First-principles data

Ba(O$_{2}$)F$_{3}$ [P$\bar{1}$] was studied in r2SCAN+rVV10, where its effective hole mass m$_{h}$ parallel to [110] equals 4.4 mₑ and its hole effective mass at 25° from [1$\bar{1}$0] equals 8.4 mₑ.